Crystal; Space group; Case; Functional; Strain perpendicular to the (0001) plane [%]
ZrSiC2; P3m1; under biaxial strain of -0.75% in the (0001) plane; DFT-r2SCAN; 0.538
MgNi2Te3; P6322; -0.8% biaxial strain in the (0001) plane; DFT-r2SCAN; 1.058